Computed values

AuCr2SbO4 (#146) by r2SCAN+U+rVV10 -> net magnetic moment μ 0.00 μB per atom
BiGaO3 (R3c) by optB86b-vdW -> net magnetic moment μ 0.00 μB per atom
NdTi5Sb (#11) by r²SCAN (remark: 4f moments left out) -> net magnetic moment μ 0.05 μB per atom
Ba2IrO5 (#62) by r²SCAN -> net magnetic moment μ 0.00 μB per atom
Ti2C (P42/mnm) by r²SCAN -> net magnetic moment μ 0.00 μB per atom
Rh5AuC4 (#11) by r²SCAN -> net magnetic moment μ 0.00 μB per atom
Ti2Mn3Al (P63/mmc) by r²SCAN -> net magnetic moment μ 0.00 μB per atom
ScSbN (#156) by r2SCAN+rVV10 -> net magnetic moment μ 0.00 μB per atom
Ti9N (#12) by r²SCAN -> net magnetic moment μ 0.00 μB per atom
YBiIrSe5 (#31) by r2SCAN+rVV10 -> net magnetic moment μ 0.00 μB per atom
InGe3N5 (Pc) by r²SCAN -> net magnetic moment μ 0.00 μB per atom
CoPtGa2O6 (#24) by r2SCAN+U -> net magnetic moment μ 0.00 μB per atom
Sc4Nb2C3O3 (#164) by r²SCAN -> net magnetic moment μ 0.00 μB per atom
CaB2O4(I) by r²SCAN -> net magnetic moment μ 0.00 μB per atom
1T'-WS2 (P21/m) by r2SCAN+rVV10 -> net magnetic moment μ 0.00 μB per atom
AgBi2SbO6 (#7) by r2SCAN+rVV10 -> net magnetic moment μ 0.00 μB per atom
GaNbWO6 (#14) by r²SCAN -> net magnetic moment μ 0.00 μB per atom
Ba3LaCuAs4 (#7) by r²SCAN -> net magnetic moment μ 0.00 μB per atom
BiAl3Te6 (P-31m) by r2SCAN+rVV10 -> net magnetic moment μ 0.00 μB per atom
Ba2Ni3Ir5 (#191) by r²SCAN (remark: the magnetic order is undecided) -> net magnetic moment μ 0.13 μB per atom
Au2IrO3 (#12) by r²SCAN (remark: the magnetic order is undecided) -> net magnetic moment μ 0.01 μB per atom
CuInO(AsO4) (#15) by r2SCAN+rVV10 -> net magnetic moment μ 0.00 μB per atom
Tl4TiO4 (#14) by r2SCAN+rVV10 -> net magnetic moment μ 0.00 μB per atom
NaAlO2 (#122) by r2SCAN+rVV10 -> net magnetic moment μ 0.00 μB per atom